Li2ClF (110) surface (space group P4/mmm), 7.1 Å thick by r2SCAN → E_surf -0.05 J/m²
gamma-lithium iron(III) oxide (001) surface (space group I41/amd), 6.3 Å thick by PBE (remark: not the ground state) → E_surf 0.51 J/m²
β-tin-type InSb (space group I-4m2), (100) surface, 8.7 Å film by LDA (remark: doubtful: it includes the strain energy of another functional's geometry) → E_surf 0.53 J/m²
L12 Ni3Fe (111) surface (space group Pm-3m), 8.2 Å thick by PET-OMat-S (machine-learned potential) → E_surf 2.09 J/m²
IrCoSi4 (101) surface (space group P4/mmm), 6.4 Å thick by PBE → E_surf 1.12 J/m²
CuPt-ordered In0.5Al0.5P (11-20) surface (space group R3m), 8.1 Å thick by PET-OMAD-S (machine-learned potential) → E_surf 0.80 J/m²
CeIr2P2 (100) surface (space group P4/nmm), 6.2 Å thick by PBEsol → E_surf 1.61 J/m²
Al3As2Sb (100) surface (space group Imm2), 4.1 Å thick by SevenNet-l3i5 (machine-learned potential) → E_surf 0.50 J/m²
orthorhombic molybdenum nickel boride (010) surface, 6.7 Å thick by PBEsol (remark: doubtful: it includes the strain energy of another functional's geometry) → E_surf 3.55 J/m²
HfGa2-type TiAl2 (001) surface, 18.1 Å thick by r2SCAN (remark: doubtful: it includes the strain energy of another functional's geometry) → E_surf 1.71 J/m²
L12 TiZn3 (space group Pm-3m), (111) surface, 8.9 Å film by PBEsol → E_surf 1.62 J/m²
RhPb2 (101) surface (space group I4/mcm), 8.8 Å thick by PET-OMat-S (machine-learned potential) → E_surf 0.53 J/m²
FeNiB2 (100) surface (space group Pmn21), 6.1 Å thick by MACE-MPA-0 (machine-learned potential) → E_surf 2.47 J/m²
ordered Hf0.5Zr0.5C (110) surface (space group P4/mmm), 4.6 Å thick by PBEsol → E_surf 1.97 J/m²
ordered In0.25Al0.75As (010) surface (space group Cm), 8.2 Å thick by MACE-MPA-0 (machine-learned potential) → E_surf 0.56 J/m²
wulfenite (lead molybdate) (space group I41/a), (001) surface, 9.2 Å thick by r²SCAN+rVV10 → E_surf 0.51 J/m²
HfVSi (space group P4/nmm), (100) surface, 5.4 Å film by r2SCAN → E_surf 2.77 J/m²
Pb5S3SeTe (space group R3m), (11-20) surface, 6.4 Å film by PBEsol → E_surf 0.50 J/m²
AuCu (11-20) surface (space group P-6m2), 7.1 Å thick by EAM (force field) → E_surf 1.64 J/m²
brookite titanium dioxide (010) surface (space group Pbca), 9.3 Å thick by SevenNet-0 (machine-learned potential) → E_surf 0.75 J/m² [expt.: TiO2 (brookite, Pbca): mean surface energy = 1 J/m² (calorimetry)]
TaMo2 (space group Fmmm), (100) surface, 6.3 Å film by r²SCAN+SOC (remark: doubtful: it includes the strain energy of another functional's geometry) → E_surf 3.59 J/m²
VMo4 (010) surface (space group Fmmm), 6.7 Å thick by PBE → E_surf 2.90 J/m²
PdCu5 (100) surface (space group C2/m), 19.0 Å thick by PBEsol (remark: doubtful: it includes the strain energy of another functional's geometry) → E_surf 1.75 J/m²
Li2PtSb (110) surface (space group F-43m), 4.5 Å thick by PBE → E_surf 0.55 J/m²